Relaxed structures from a DFT study of these cases:
- a 2-atom Nb cluster on monolayer 1T-PtSe2
- a single Nb adatom on monolayer 1T-PtSe2
- a 3-atom Nb cluster on monolayer 1T-PtSe2
- a 4-atom Nb cluster on monolayer 1T-PtSe2
- a 5-atom Nb cluster on monolayer 1T-PtSe2
- a 6-atom Nb cluster on monolayer 1T-PtSe2

They can include metastable forms and reference structures, such as a clean host or a free molecule. Learned potentials proposed many of the starting structures, and made any amorphous part.

A slab (NbPt16Se32, net moment 1 μB), relaxed in r2SCAN+rVV10:
49
Lattice="14.7368 0 0 7.3684 12.7624 0 0 0 21.2" pbc="T T F"
Pt 7.914 6.713 1.46
Se 7.318 9.002 1.643
Se 9.567 5.019 1.721
Se 14.742 2.137 2.021
Se 5.402 5.244 1.995
Se 12.936 5.3 2.014
Se 11.038 8.495 1.988
Se 18.37 8.5 2.031
Se 20.212 11.726 2.026
Se 9.235 11.756 2.011
Se 7.335 2.113 2.121
Se 11.019 2.096 2.064
Se 3.725 2.16 2.108
Se 16.553 5.311 2.056
Se 14.721 8.501 2.057
Se 12.89 11.71 2.076
Se 16.546 11.699 2.086
Pt 14.724 0.008 3.333
Pt 12.891 3.178 3.349
Pt 11.056 6.347 3.292
Pt 9.181 9.599 3.266
Pt 20.241 9.59 3.294
Pt 3.677 0.007 3.397
Pt 9.212 3.154 3.4
Pt 16.567 3.19 3.385
Pt 14.718 6.376 3.384
Pt 18.371 6.385 3.383
Pt 12.867 9.561 3.362
Pt 16.553 9.562 3.392
Pt 14.716 12.749 3.435
Pt 18.402 12.749 3.403
Pt 5.52 3.196 3.484
Nb 7.223 6.032 3.711
Se 9.204 7.453 4.622
Se 7.356 10.628 4.616
Se 1.812 1.053 4.697
Se 12.896 1.055 4.692
Se 14.712 4.239 4.691
Se 3.638 4.271 4.748
Se 11.067 4.257 4.673
Se 12.839 7.439 4.678
Se 5.443 7.496 4.74
Se 16.544 7.45 4.727
Se 11.011 10.601 4.675
Se 14.703 10.605 4.732
Se 18.419 10.605 4.711
Se 5.502 1.032 4.779
Se 9.21 1.031 4.764
Se 7.423 3.947 5.045

A slab (NbPt16Se32), relaxed in r2SCAN+rVV10:
49
Lattice="14.7368 0 0 7.3684 12.7624 0 0 0 21.2" pbc="T T F"
Pt 11.671 6.738 1.483
Se 13.279 5.01 1.656
Se 10.978 8.996 1.655
Se 8.989 5.189 1.85
Se 14.785 2.035 2.011
Se 3.708 2.141 2.031
Se 16.629 5.318 2.039
Se 14.706 8.49 1.996
Se 12.92 11.742 2.039
Se 9.155 11.786 2.011
Se 7.397 2.133 2.108
Se 11.023 2.1 2.071
Se 5.546 5.34 2.108
Se 7.33 8.496 2.071
Se 18.408 8.496 2.08
Se 16.561 11.694 2.08
Se 20.234 11.682 2.104
Pt 3.672 0.012 3.346
Pt 12.91 3.144 3.319
Pt 1.847 3.174 3.346
Pt 14.715 6.33 3.275
Pt 9.179 9.608 3.319
Pt 12.839 9.579 3.275
Pt 5.53 3.193 3.405
Pt 9.207 3.208 3.429
Pt 7.382 6.37 3.428
Pt 18.414 6.376 3.414
Pt 16.54 9.55 3.372
Pt 20.239 9.559 3.421
Pt 18.398 12.748 3.421
Pt 14.729 12.759 3.414
Pt 22.084 12.75 3.416
Nb 10.542 6.089 3.6
Se 14.726 4.233 4.628
Se 12.77 7.373 4.559
Se 11.029 10.636 4.628
Se 1.842 1.063 4.696
Se 5.497 1.056 4.712
Se 12.884 1.054 4.741
Se 3.664 4.233 4.712
Se 16.506 7.425 4.689
Se 7.355 10.631 4.741
Se 14.683 10.582 4.689
Se 18.377 10.61 4.738
Se 9.207 1.07 4.754
Se 7.357 4.247 4.777
Se 5.53 7.439 4.754
Se 11.1 4.101 4.906
Se 9.099 7.564 4.907

A slab (NbPt16Se32, net moment 1 μB), relaxed in r2SCAN+rVV10:
49
Lattice="14.7368 0 0 7.3684 12.7624 0 0 0 21.2" pbc="T T F"
Se 20.024 11.561 1.71
Se 18.361 8.469 1.889
Se 16.515 11.666 1.889
Se 7.373 2.14 1.984
Se 11.095 2.142 1.98
Se 5.54 5.315 1.984
Se 9.224 5.326 1.99
Se 12.893 5.298 2.017
Se 16.553 5.259 2.012
Se 7.402 8.537 1.98
Se 11.035 8.517 2.017
Se 14.676 8.473 1.953
Se 12.831 11.706 2.012
Se 3.689 2.13 2.094
Se 14.798 2.078 2.125
Se 9.199 11.777 2.124
Pt 16.542 9.55 3.23
Pt 20.204 9.562 3.205
Pt 21.905 12.647 3.174
Pt 18.384 12.716 3.204
Pt 5.56 3.21 3.349
Pt 9.231 3.191 3.303
Pt 7.379 6.398 3.303
Pt 11.053 6.381 3.333
Pt 14.73 6.367 3.323
Pt 18.419 6.386 3.279
Pt 12.879 9.573 3.324
Pt 14.74 12.758 3.279
Pt 3.717 0.026 3.445
Pt 1.88 3.206 3.445
Pt 12.919 3.183 3.371
Pt 9.216 9.597 3.37
Se 18.387 10.616 4.524
Se 9.229 1.04 4.592
Se 7.409 4.277 4.641
Se 5.515 7.472 4.592
Se 16.581 7.458 4.604
Se 14.749 10.63 4.604
Se 5.631 1.085 4.689
Se 3.755 4.334 4.688
Se 11.048 4.256 4.653
Se 14.734 4.264 4.71
Se 9.21 7.44 4.653
Se 12.903 7.449 4.652
Se 11.06 10.628 4.71
Se 12.843 1.034 4.761
Se 7.317 10.605 4.759
Se 2.293 1.324 5.102
Nb 0.23 0.132 5.739

A slab (NbPt16Se32), relaxed in PBEsol:
49
Lattice="14.8016 0 0 7.4008 12.8186 0 0 0 21.2933" pbc="T T F"
Pt 8.008 6.761 1.535
Se 9.63 5.04 1.701
Se 7.327 9.026 1.707
Se 5.314 5.208 1.866
Se 11.053 8.52 2.045
Se 7.371 2.118 2.112
Se 11.143 2.058 2.052
Se 14.828 2.15 2.074
Se 3.736 2.151 2.15
Se 12.993 5.345 2.084
Se 14.789 8.53 2.121
Se 18.472 8.531 2.119
Se 12.931 11.745 2.117
Se 16.624 11.732 2.139
Se 9.274 11.785 2.085
Se 20.309 11.82 2.057
Se 16.682 5.366 2.153
Pt 9.265 3.161 3.335
Pt 11.069 6.357 3.298
Pt 9.19 9.614 3.301
Pt 20.322 9.646 3.346
Pt 3.695 0 3.425
Pt 14.793 0.011 3.361
Pt 1.86 3.21 3.417
Pt 5.558 3.239 3.447
Pt 12.956 3.19 3.357
Pt 14.797 6.404 3.427
Pt 12.91 9.59 3.377
Pt 16.628 9.6 3.43
Pt 14.778 12.805 3.425
Pt 18.483 12.806 3.42
Pt 3.732 6.4 3.452
Nb 6.846 6.094 3.617
Se 9.099 7.39 4.545
Se 11.09 4.25 4.616
Se 7.377 10.684 4.624
Se 1.825 1.064 4.692
Se 5.553 1.079 4.732
Se 9.241 1.056 4.716
Se 12.951 1.069 4.675
Se 14.784 4.251 4.691
Se 12.877 7.459 4.67
Se 16.66 7.473 4.737
Se 11.05 10.629 4.67
Se 14.755 10.657 4.711
Se 18.485 10.681 4.723
Se 3.695 4.269 4.768
Se 7.459 4.11 4.905
Se 5.433 7.608 4.917

A slab (NbPt16Se32), relaxed in rev-vdW-DF2:
49
Lattice="14.8747 0 0 7.4374 12.8819 0 0 0 21.3984" pbc="T T F"
Pt 8.039 6.787 1.514
Se 9.68 5.058 1.681
Se 7.361 9.074 1.685
Se 5.354 5.242 1.867
Se 11.199 2.063 2.043
Se 11.115 8.566 2.027
Se 20.405 11.885 2.045
Se 7.409 2.125 2.099
Se 3.751 2.158 2.139
Se 14.901 2.161 2.062
Se 13.064 5.369 2.069
Se 16.759 5.39 2.141
Se 14.861 8.573 2.107
Se 18.561 8.574 2.103
Se 12.996 11.803 2.106
Se 16.706 11.79 2.128
Se 9.322 11.851 2.069
Pt 11.127 6.388 3.307
Pt 9.237 9.664 3.31
Pt 14.866 0.012 3.379
Pt 1.867 3.225 3.439
Pt 9.312 3.176 3.352
Pt 13.021 3.206 3.377
Pt 14.869 6.436 3.446
Pt 12.975 9.639 3.398
Pt 16.71 9.648 3.448
Pt 20.423 9.695 3.356
Pt 11.15 12.88 3.445
Pt 14.852 12.868 3.446
Pt 18.574 12.869 3.443
Pt 5.582 3.248 3.462
Pt 3.744 6.431 3.466
Nb 6.896 6.136 3.638
Se 9.151 7.43 4.587
Se 1.834 1.067 4.745
Se 13.016 1.074 4.727
Se 11.145 4.273 4.663
Se 14.855 4.273 4.744
Se 12.939 7.496 4.72
Se 7.414 10.735 4.666
Se 11.103 10.68 4.72
Se 5.579 1.081 4.783
Se 9.286 1.061 4.769
Se 3.712 4.289 4.815
Se 16.738 7.511 4.787
Se 14.829 10.71 4.764
Se 18.576 10.731 4.772
Se 7.491 4.146 4.948
Se 5.469 7.637 4.958

A slab (Nb2Pt16Se32, net moment 2 μB), relaxed in r2SCAN+rVV10:
50
Lattice="14.7368 0 0 7.3684 12.7624 0 0 0 21.2" pbc="T T F"
Se 11.121 2.077 1.926
Se 20.259 11.762 1.939
Se 3.706 2.134 2.025
Se 7.345 2.138 2.026
Se 14.717 2.11 1.954
Se 5.527 5.311 2.036
Se 9.193 5.333 2.005
Se 12.892 5.324 1.984
Se 16.584 5.324 2.003
Se 7.374 8.492 2.005
Se 11.055 8.511 2.002
Se 14.732 8.51 2.002
Se 18.422 8.501 2.008
Se 9.22 11.696 1.993
Se 12.892 11.7 2.011
Se 16.57 11.697 1.996
Pt 3.684 -0.001 3.337
Pt 7.369 0.001 3.334
Pt 11.056 -0.001 3.303
Pt 14.734 0.002 3.298
Pt 9.242 3.175 3.289
Pt 12.898 3.183 3.291
Pt 16.55 3.173 3.311
Pt 11.053 6.38 3.321
Pt 14.732 6.38 3.323
Pt 18.412 6.384 3.347
Pt 9.212 9.573 3.326
Pt 12.895 9.572 3.333
Pt 16.578 9.574 3.327
Pt 20.267 9.596 3.3
Pt 5.527 3.193 3.382
Pt 7.371 6.383 3.357
Se 1.823 1.057 4.643
Se 9.232 1.062 4.634
Se 12.896 1.064 4.625
Se 11.065 4.234 4.616
Se 14.718 4.244 4.635
Se 7.359 10.649 4.627
Se 18.427 10.649 4.636
Se 5.528 1.046 4.686
Se 3.664 4.27 4.7
Se 7.367 4.276 4.728
Se 5.52 7.414 4.715
Se 12.895 7.439 4.65
Se 9.227 7.454 4.665
Se 16.561 7.454 4.663
Se 11.05 10.636 4.657
Se 14.741 10.636 4.656
Nb 5.482 5.239 6.368
Nb 5.343 4.815 8.396

A slab (Nb2Pt16Se32, net moment 1.5 μB), relaxed in r2SCAN+rVV10:
50
Lattice="14.7368 0 0 7.3684 12.7624 0 0 0 21.2" pbc="T T F"
Se 9.204 5.388 1.941
Se 12.83 11.67 1.941
Se 3.686 2.132 2.012
Se 7.381 2.12 2.01
Se 11.065 2.147 2.015
Se 14.732 2.131 2.024
Se 5.522 5.313 2.011
Se 12.896 5.32 1.987
Se 16.586 5.313 2.012
Se 7.37 8.507 1.983
Se 11.039 8.515 1.958
Se 14.736 8.506 1.987
Se 18.415 8.509 2.022
Se 9.214 11.7 1.985
Se 16.569 11.678 2.013
Se 20.284 11.688 1.993
Pt 1.845 3.191 3.344
Pt 5.533 3.187 3.336
Pt 9.222 3.238 3.3
Pt 12.891 3.222 3.349
Pt 3.685 6.378 3.343
Pt 7.371 6.385 3.317
Pt 11.05 6.392 3.297
Pt 14.734 6.383 3.319
Pt 5.545 9.564 3.334
Pt 9.211 9.572 3.305
Pt 12.884 9.568 3.296
Pt 16.55 9.559 3.348
Pt 14.703 12.729 3.3
Pt 18.468 12.736 3.326
Pt 7.385 12.75 3.336
Pt 11.051 12.758 3.32
Se 5.527 1.047 4.647
Se 7.382 4.264 4.645
Se 9.218 7.45 4.63
Se 12.888 7.449 4.635
Se 11.052 10.626 4.631
Se 14.702 10.626 4.65
Se 1.853 1.058 4.665
Se 9.217 1.056 4.669
Se 12.932 1.107 4.712
Se 3.691 4.25 4.667
Se 11.042 4.289 4.651
Se 14.743 4.274 4.668
Se 5.536 7.439 4.662
Se 16.565 7.429 4.667
Se 7.381 10.628 4.658
Se 18.403 10.581 4.71
Nb 18.61 12.652 6.272
Nb 9.528 0.857 7.143

A slab (Nb2Pt16Se32, net moment 1.5 μB), relaxed in r2SCAN+rVV10:
50
Lattice="14.7368 0 0 7.3684 12.7624 0 0 0 21.2" pbc="T T F"
Se 16.572 5.381 1.943
Se 20.204 11.673 1.944
Se 3.692 2.148 2.02
Se 7.363 2.131 2.022
Se 11.054 2.132 2.008
Se 14.752 2.118 2.018
Se 5.528 5.32 1.985
Se 9.217 5.314 2.009
Se 12.891 5.314 2.008
Se 7.367 8.505 1.985
Se 11.046 8.511 2.021
Se 14.739 8.506 1.98
Se 18.411 8.515 1.956
Se 9.197 11.682 2.019
Se 12.913 11.688 1.995
Se 16.582 11.7 1.981
Pt 5.521 3.222 3.349
Pt 9.213 3.192 3.341
Pt 12.9 3.188 3.334
Pt 16.589 3.236 3.31
Pt 7.365 6.383 3.317
Pt 11.053 6.379 3.34
Pt 14.74 6.385 3.315
Pt 18.419 6.392 3.295
Pt 9.181 9.56 3.348
Pt 12.914 9.563 3.332
Pt 16.58 9.572 3.301
Pt 20.254 9.569 3.296
Pt 11.097 12.737 3.331
Pt 22.072 12.731 3.31
Pt 14.753 12.75 3.333
Pt 18.419 12.759 3.316
Se 12.89 1.05 4.647
Se 14.746 4.266 4.646
Se 5.52 7.449 4.633
Se 16.587 7.451 4.627
Se 18.42 10.626 4.628
Se 1.857 1.054 4.686
Se 5.569 1.106 4.713
Se 9.221 1.058 4.661
Se 3.675 4.291 4.653
Se 7.375 4.274 4.666
Se 11.058 4.251 4.663
Se 9.197 7.429 4.665
Se 12.905 7.438 4.66
Se 7.333 10.624 4.653
Se 11.037 10.575 4.712
Se 14.75 10.627 4.655
Nb 11.274 12.632 6.28
Nb 2.203 0.845 7.159

A slab (Nb2Pt16Se32, net moment 1.5 μB), relaxed in r2SCAN+rVV10:
50
Lattice="14.7368 0 0 7.3684 12.7624 0 0 0 21.2" pbc="T T F"
Se 5.465 5.29 1.942
Se 9.204 11.764 1.943
Se 3.673 2.133 1.956
Se 7.368 2.125 1.986
Se 11.046 2.13 2.021
Se 14.739 2.124 1.98
Se 9.198 5.301 2.021
Se 12.912 5.308 1.993
Se 16.582 5.317 1.98
Se 7.384 8.499 2.018
Se 11.061 8.528 2.021
Se 14.732 8.512 2.021
Se 18.422 8.513 2.008
Se 12.896 11.701 1.986
Se 16.585 11.695 2.009
Se 20.259 11.695 2.008
Pt 0.002 0.004 3.316
Pt 3.682 0.01 3.296
Pt 7.366 0.002 3.317
Pt 1.843 3.19 3.302
Pt 5.516 3.187 3.296
Pt 9.182 3.179 3.349
Pt 12.914 3.182 3.332
Pt 7.335 6.35 3.309
Pt 3.682 6.377 3.316
Pt 11.097 6.356 3.332
Pt 14.753 6.369 3.332
Pt 5.532 9.569 3.334
Pt 9.221 9.617 3.31
Pt 12.89 9.603 3.349
Pt 16.581 9.573 3.34
Pt 18.421 12.76 3.34
Se 1.849 1.069 4.628
Se 5.52 1.067 4.633
Se 3.683 4.245 4.628
Se 5.521 7.431 4.646
Se 7.378 10.647 4.647
Se 9.197 1.048 4.665
Se 12.904 1.057 4.66
Se 7.333 4.244 4.653
Se 11.037 4.195 4.711
Se 14.75 4.247 4.654
Se 9.224 7.436 4.688
Se 16.589 7.44 4.66
Se 12.937 7.487 4.712
Se 18.426 10.632 4.663
Se 11.045 10.672 4.653
Se 14.744 10.655 4.665
Nb 11.268 6.255 6.28
Nb 9.565 7.232 7.161

A slab (Nb2Pt16Se32), relaxed in r2SCAN+rVV10:
50
Lattice="14.7368 0 0 7.3684 12.7624 0 0 0 21.2" pbc="T T F"
Pt 7.301 0.038 1.784
Se 7.434 2.481 1.762
Se 5.49 5.634 1.779
Se 12.619 11.464 1.765
Se 8.917 11.571 1.777
Se 3.651 2.146 1.858
Se 14.69 2.142 1.989
Se 9.206 5.31 2.016
Se 12.888 5.322 2.035
Se 16.544 5.352 1.99
Se 7.322 8.534 1.959
Se 11.057 8.516 2.017
Se 18.34 8.571 2.037
Se 16.76 11.594 2.003
Se 20.169 11.736 2.034
Se 11.039 2.125 2.109
Se 14.731 8.524 2.112
Pt 5.518 3.342 3.133
Pt 10.915 12.693 3.135
Pt 14.698 0.005 3.298
Pt 16.571 3.195 3.271
Pt 7.343 6.426 3.276
Pt 11.035 6.391 3.342
Pt 18.397 6.413 3.3
Pt 9.158 9.571 3.276
Pt 20.23 9.591 3.325
Pt 9.208 3.243 3.394
Pt 12.898 3.207 3.382
Pt 14.724 6.37 3.383
Pt 12.846 9.548 3.396
Pt 11.073 0.03 3.485
Pt 16.562 9.54 3.487
Nb 5.743 0.936 3.633
Nb 15.393 12.382 4.333
Se 1.861 1.045 4.553
Se 3.711 4.246 4.553
Se 7.279 4.305 4.597
Se 5.515 7.456 4.617
Se 7.353 10.64 4.615
Se 10.962 10.687 4.599
Se 12.974 1.1 4.731
Se 14.775 4.232 4.665
Se 11.074 4.316 4.721
Se 12.852 7.395 4.723
Se 16.586 7.358 4.734
Se 9.188 7.457 4.66
Se 18.441 10.625 4.78
Se 9.648 1.323 5.103
Se 14.729 10.129 5.109
Se 6.348 0.593 5.959

A slab (Nb2Pt16Se32, net moment 1.2 μB), relaxed in PBEsol:
50
Lattice="14.8016 0 0 7.4008 12.8186 0 0 0 21.2933" pbc="T T F"
Se 3.691 2.142 2
Se 7.402 2.135 2.036
Se 14.807 2.134 2.022
Se 5.495 5.313 1.99
Se 12.974 5.328 2.03
Se 16.657 5.338 2.022
Se 9.247 11.813 1.99
Se 12.953 11.75 2.035
Se 11.091 2.142 2.068
Se 9.242 5.325 2.068
Se 7.413 8.539 2.059
Se 11.11 8.562 2.067
Se 14.792 8.552 2.067
Se 18.501 8.552 2.051
Se 16.657 11.747 2.055
Se 20.347 11.748 2.051
Pt 0.003 0.004 3.329
Pt 3.699 0.009 3.314
Pt 7.398 0.002 3.335
Pt 1.852 3.204 3.315
Pt 5.542 3.201 3.314
Pt 12.97 3.197 3.344
Pt 3.699 6.405 3.329
Pt 7.366 6.38 3.321
Pt 11.148 6.382 3.346
Pt 14.818 6.397 3.344
Pt 5.553 9.613 3.347
Pt 9.259 9.659 3.321
Pt 9.225 3.196 3.371
Pt 12.946 9.642 3.37
Pt 16.653 9.615 3.355
Pt 18.502 12.817 3.355
Se 1.857 1.074 4.614
Se 5.544 1.072 4.621
Se 12.962 1.063 4.642
Se 3.699 4.264 4.614
Se 7.366 4.269 4.64
Se 14.815 4.265 4.634
Se 5.545 7.466 4.629
Se 16.661 7.471 4.642
Se 7.408 10.693 4.629
Se 11.087 10.714 4.64
Se 18.506 10.68 4.647
Se 9.239 1.052 4.653
Se 11.093 4.223 4.695
Se 9.261 7.472 4.663
Se 12.991 7.51 4.695
Se 14.809 10.701 4.653
Nb 11.288 6.302 6.241
Nb 9.606 7.274 7.112

A slab (Nb2Pt16Se32, net moment 1.4 μB), relaxed in rev-vdW-DF2:
50
Lattice="14.8747 0 0 7.4374 12.8819 0 0 0 21.3984" pbc="T T F"
Se 7.438 2.144 2.016
Se 14.878 2.143 2.006
Se 3.709 2.152 1.979
Se 5.518 5.339 1.97
Se 13.036 5.356 2.02
Se 16.739 5.366 2.006
Se 7.45 8.581 2.049
Se 18.595 8.594 2.037
Se 13.018 11.809 2.016
Se 16.74 11.805 2.039
Se 20.448 11.805 2.037
Se 9.291 11.874 1.971
Se 11.147 2.152 2.053
Se 9.286 5.353 2.056
Se 11.163 8.605 2.056
Se 14.866 8.593 2.052
Pt 0.003 0.003 3.346
Pt 3.717 0.011 3.325
Pt 1.861 3.219 3.326
Pt 5.568 3.216 3.325
Pt 3.717 6.437 3.345
Pt 7.401 6.41 3.34
Pt 9.306 9.708 3.34
Pt 7.434 0.002 3.35
Pt 9.267 3.21 3.384
Pt 13.035 3.212 3.362
Pt 11.206 6.413 3.369
Pt 14.892 6.428 3.362
Pt 5.581 9.66 3.367
Pt 13.01 9.692 3.384
Pt 16.736 9.662 3.371
Pt 18.593 12.88 3.371
Se 1.867 1.081 4.658
Se 5.57 1.078 4.665
Se 9.284 1.057 4.7
Se 13.026 1.067 4.691
Se 3.716 4.283 4.658
Se 7.399 4.286 4.686
Se 14.892 4.284 4.681
Se 5.571 7.501 4.679
Se 9.31 7.506 4.72
Se 16.745 7.508 4.691
Se 7.445 10.748 4.68
Se 18.596 10.733 4.697
Se 11.144 10.772 4.686
Se 14.882 10.754 4.7
Se 11.144 4.232 4.751
Se 13.063 7.556 4.75
Nb 11.359 6.324 6.31
Nb 9.666 7.305 7.198

A slab (Nb3Pt16Se32, net moment 1 μB), relaxed in r2SCAN+rVV10:
51
Lattice="14.7368 0 0 7.3684 12.7624 0 0 0 21.2" pbc="T T F"
Se 4.658 2.507 0.112
Pt 3.425 0.704 1.234
Pt 2.745 3.434 1.253
Se 5.349 5.734 1.825
Se 7.634 1.69 1.861
Se 14.578 2.136 2.035
Se 9.224 5.296 2.046
Se 16.522 5.477 2.007
Se 13.024 11.397 1.958
Se 9.162 11.78 1.973
Pt 5.987 3.415 2.081
Se 7.405 8.645 2.12
Se 11.132 2.063 2.169
Se 11.056 8.457 2.228
Se 18.376 8.569 2.201
Se 16.572 11.58 2.217
Se 20.255 11.713 2.193
Se 12.856 5.287 2.305
Se 14.693 8.389 2.34
Nb 3.916 2.284 3.309
Pt 9.175 3.08 3.314
Pt 7.3 6.426 3.279
Pt 14.738 0.051 3.439
Pt 10.964 6.335 3.542
Pt 18.355 6.409 3.462
Pt 9.254 9.584 3.531
Pt 20.268 9.594 3.499
Pt 14.675 12.62 3.485
Pt 18.4 12.715 3.519
Pt 12.852 3.162 3.612
Pt 12.857 9.486 3.636
Pt 16.547 9.511 3.611
Nb 11.309 12.238 3.571
Nb 15.969 3.445 3.665
Pt 14.652 6.283 3.718
Se 7.062 4.101 4.202
Se 5.537 7.422 4.744
Se 9.124 1.024 4.759
Se 1.943 1.111 4.769
Se 10.865 4.177 4.817
Se 9.069 7.404 4.763
Se 7.401 10.665 4.808
Se 12.862 1.011 4.874
Se 3.468 4.288 4.876
Se 16.575 7.366 4.935
Se 18.417 10.602 4.867
Se 5.47 0.941 4.965
Se 12.737 7.396 5.002
Se 14.696 10.578 4.951
Se 11.01 10.324 5.185
Se 14.336 4.359 5.307

A slab (Nb3Pt16Se32, net moment 1 μB), relaxed in r2SCAN+rVV10:
51
Lattice="14.7368 0 0 7.3684 12.7624 0 0 0 21.2" pbc="T T F"
Se 7.486 2.055 1.933
Se 11.108 2.1 1.932
Se 14.692 2.102 1.942
Se 5.519 5.312 1.905
Se 9.316 5.256 1.943
Se 7.37 8.634 1.939
Se 18.418 8.646 1.932
Se 20.267 11.761 1.931
Se 3.58 2.073 1.961
Se 12.897 5.35 2.046
Se 16.48 5.255 1.961
Se 9.24 11.685 2.046
Se 16.553 11.685 2.04
Se 11.049 8.506 2.078
Se 14.741 8.505 2.08
Se 12.894 11.705 2.08
Pt 5.533 3.199 3.208
Pt 3.696 6.382 3.206
Pt 7.356 6.376 3.196
Pt 11.065 0.007 3.291
Pt 14.728 0.007 3.297
Pt 16.508 3.15 3.316
Pt 9.28 3.15 3.3
Pt 12.896 3.18 3.297
Pt 20.263 9.652 3.298
Pt 3.669 0.007 3.386
Pt 7.387 0.005 3.38
Pt 11.055 6.364 3.38
Pt 14.735 6.364 3.386
Pt 9.197 9.583 3.379
Pt 12.895 9.572 3.402
Pt 16.593 9.585 3.379
Se 12.895 1.063 4.616
Se 7.467 4.183 4.622
Se 5.517 7.564 4.617
Se 1.806 1.053 4.681
Se 9.248 1.059 4.669
Se 5.53 1.161 4.679
Se 3.556 4.179 4.674
Se 11.072 4.226 4.671
Se 14.71 4.228 4.681
Se 9.121 7.394 4.672
Se 12.893 7.441 4.728
Se 16.666 7.399 4.678
Se 11.049 10.636 4.728
Se 14.741 10.637 4.728
Se 7.353 10.667 4.67
Se 18.436 10.67 4.668
Nb 5.521 3.814 6.138
Nb 4.223 6.066 6.136
Nb 6.813 6.059 6.124

A slab (Nb3Pt16Se32, net moment 1 μB), relaxed in r2SCAN+rVV10:
51
Lattice="14.7368 0 0 7.3684 12.7624 0 0 0 21.2" pbc="T T F"
Se 4.641 2.507 0.133
Pt 3.366 0.716 1.225
Pt 2.731 3.47 1.245
Se 5.346 5.725 1.839
Se 7.638 1.692 1.866
Se 9.139 11.759 1.936
Se 9.227 5.292 2.044
Se 16.511 5.505 2.029
Se 13.049 11.385 1.951
Se 14.59 2.131 2.061
Pt 5.99 3.414 2.091
Se 7.398 8.64 2.111
Se 11.136 2.061 2.176
Se 11.06 8.448 2.223
Se 18.375 8.571 2.202
Se 16.577 11.584 2.222
Se 20.241 11.707 2.187
Se 12.857 5.283 2.307
Se 14.699 8.382 2.334
Nb 3.914 2.287 3.291
Pt 9.179 3.081 3.319
Pt 7.304 6.425 3.279
Pt 14.744 0.031 3.425
Pt 10.968 6.329 3.543
Pt 18.355 6.414 3.477
Pt 9.253 9.589 3.512
Pt 20.266 9.59 3.497
Nb 11.315 12.257 3.531
Pt 14.676 12.619 3.49
Pt 18.401 12.714 3.526
Pt 12.855 3.16 3.618
Pt 12.859 9.487 3.63
Pt 16.548 9.511 3.609
Nb 16.003 3.466 3.693
Pt 14.651 6.282 3.725
Se 7.071 4.104 4.21
Se 5.545 7.42 4.748
Se 9.123 1.028 4.766
Se 1.937 1.092 4.755
Se 10.867 4.178 4.824
Se 9.076 7.414 4.752
Se 7.402 10.668 4.796
Se 12.88 0.999 4.866
Se 3.485 4.297 4.889
Se 16.562 7.381 4.948
Se 18.418 10.598 4.869
Se 5.464 0.945 4.96
Se 12.749 7.398 4.989
Se 14.699 10.566 4.954
Se 11.011 10.352 5.154
Se 14.343 4.355 5.32

A slab (Nb3Pt16Se32, net moment 1 μB), relaxed in PBEsol:
51
Lattice="14.8016 0 0 7.4008 12.8186 0 0 0 21.2933" pbc="T T F"
Se 5.545 5.337 1.906
Se 3.601 2.071 1.996
Se 7.509 2.059 1.979
Se 11.172 2.098 1.967
Se 14.738 2.1 1.973
Se 9.364 5.286 1.983
Se 16.546 5.288 1.996
Se 7.41 8.673 1.981
Se 18.49 8.679 1.977
Se 20.354 11.831 1.966
Se 12.953 5.377 2.102
Se 11.099 8.545 2.146
Se 14.805 8.544 2.147
Se 9.283 11.734 2.102
Se 16.622 11.733 2.099
Se 12.951 11.754 2.148
Pt 5.555 3.216 3.197
Pt 3.713 6.408 3.196
Pt 7.387 6.402 3.186
Pt 11.113 0.007 3.311
Pt 14.792 0.007 3.314
Pt 9.324 3.162 3.302
Pt 12.952 3.193 3.314
Pt 16.58 3.163 3.312
Pt 20.352 9.699 3.301
Pt 3.685 0.009 3.415
Pt 7.418 0.008 3.412
Pt 11.101 6.391 3.411
Pt 14.802 6.392 3.415
Pt 9.235 9.623 3.41
Pt 12.951 9.614 3.441
Pt 16.668 9.625 3.411
Se 12.952 1.068 4.605
Se 3.587 4.207 4.618
Se 7.495 4.207 4.581
Se 5.542 7.59 4.577
Se 1.81 1.069 4.663
Se 9.293 1.072 4.656
Se 5.553 1.193 4.667
Se 11.117 4.236 4.656
Se 14.782 4.238 4.663
Se 9.137 7.412 4.658
Se 16.762 7.417 4.666
Se 12.95 7.468 4.731
Se 7.377 10.714 4.656
Se 11.092 10.685 4.731
Se 14.81 10.687 4.732
Se 18.527 10.716 4.655
Nb 5.547 3.846 6.083
Nb 4.255 6.086 6.082
Nb 6.836 6.082 6.069

A slab (Nb3Pt16Se32, net moment 0.7 μB), relaxed in rev-vdW-DF2:
51
Lattice="14.8747 0 0 7.4374 12.8819 0 0 0 21.3984" pbc="T T F"
Se 11.225 2.111 1.93
Se 14.813 2.112 1.936
Se 20.455 11.887 1.929
Se 3.648 2.103 1.997
Se 7.515 2.094 1.982
Se 9.376 5.327 1.985
Se 16.66 5.329 1.996
Se 5.572 5.364 1.99
Se 7.443 8.678 1.982
Se 18.587 8.681 1.981
Se 13.017 5.4 2.063
Se 11.154 8.586 2.103
Se 14.877 8.586 2.104
Se 9.326 11.794 2.061
Se 13.015 11.811 2.104
Se 16.707 11.793 2.057
Pt 11.168 0.007 3.304
Pt 14.865 0.007 3.308
Pt 5.582 3.219 3.294
Pt 9.364 3.181 3.316
Pt 13.016 3.209 3.309
Pt 16.669 3.183 3.326
Pt 7.435 6.441 3.283
Pt 18.593 6.443 3.293
Pt 20.453 9.739 3.315
Pt 3.705 0.005 3.41
Pt 7.453 0.005 3.405
Pt 11.158 6.425 3.406
Pt 14.872 6.426 3.41
Pt 9.284 9.671 3.405
Pt 13.015 9.661 3.429
Pt 16.746 9.672 3.405
Se 13.015 1.073 4.63
Se 1.816 1.07 4.691
Se 5.581 1.141 4.728
Se 9.341 1.071 4.684
Se 3.601 4.227 4.728
Se 7.54 4.224 4.694
Se 11.178 4.257 4.686
Se 14.85 4.259 4.692
Se 9.232 7.478 4.722
Se 16.794 7.483 4.727
Se 5.572 7.637 4.691
Se 7.416 10.773 4.685
Se 18.615 10.774 4.683
Se 13.014 7.506 4.751
Se 11.148 10.737 4.751
Se 14.883 10.739 4.751
Nb 5.577 3.896 6.237
Nb 4.304 6.105 6.236
Nb 6.854 6.102 6.219
